La3ScSe8Sr3 [R-3m] by r²SCAN+SOC -> DOS within ~0.4 eV of E_F 0.387 states/eV per atom
BaPRu [P4/nmm] by BEEF-vdW -> DOS within ~0.4 eV of E_F 0.600 states/eV per atom
IrO2 [P42/mnm], Ru substituting for Ir, 1 in 8 by HSE06 hybrid DFT -> DOS within ~0.4 eV of E_F 0.356 states/eV per atom
MnFe6PtNi2 [P4mm] by v2-sregTM -> DOS within ~0.4 eV of E_F 0.929 states/eV per atom, spin polarization near the Fermi level -44.04 %, maximum spin magnetic moment on a single atom 3.256 Bohr magnetons
Nb3S4 [P63/m], Ir_Nb center, 1 in 12 by r2SCAN meta-GGA -> DOS within ~0.4 eV of E_F 0.385 states/eV per atom
Hf3Zn3N [Fd-3m], Se substituting for N, 1 in 4 by DFT (PBEsol) -> DOS within ~0.4 eV of E_F 0.563 states/eV per atom
Co3Ga2Gd [P6/mmm] by DFT (PBEsol) (remark: doubtful) -> DOS within ~0.4 eV of E_F 0.997 states/eV per atom, spin polarization near the Fermi level 29.63 %, maximum spin magnetic moment on a single atom 7.029 Bohr magnetons
AuHf4Pt3 [Pm], Hg_Au center, 1 in 4 by AM05 -> DOS within ~0.4 eV of E_F 0.657 states/eV per atom
In3Y2 [Fdd2], Ga_In center (11-fold site), 1 in 18 by r2SCAN meta-GGA -> DOS within ~0.4 eV of E_F 0.654 states/eV per atom
IrPtSi4 [Fddd], Al_Si center, 1 in 16 by BEEF-vdW -> DOS within ~0.4 eV of E_F 0.246 states/eV per atom
Ba3Fe2BiO9 [P-3m1], neutral Bi-on-Fe antisite, 30-atom cell by DFT (PBEsol) -> DOS within ~0.4 eV of E_F 0.271 states/eV per atom, spin polarization near the Fermi level -54.42 %, net spin magnetization integrated over the cell 9.822 Bohr magnetons, maximum spin magnetic moment on a single atom 2.740 Bohr magnetons
C5N3Zr8 [R-3m], P_C center (site 1 of 3), 20% P by HSE06 hybrid DFT -> DOS within ~0.4 eV of E_F 0.219 states/eV per atom
CaMg2NZn [P4/mmm] by DFT-LDA -> DOS within ~0.4 eV of E_F 0.463 states/eV per atom
Au7Ba2Sn [P-4m2] by r2SCAN meta-GGA -> DOS within ~0.4 eV of E_F 0.336 states/eV per atom
Hf6In2Pt [P-62m], neutral Pt_In center, 27-atom cell by HSE06 hybrid DFT -> DOS within ~0.4 eV of E_F 0.618 states/eV per atom
RuPtNi2Al4 [P4/mmm], Cu substituting for Ni (site 1 of 2), 1 in 8 by SOGGA -> DOS within ~0.4 eV of E_F 0.376 states/eV per atom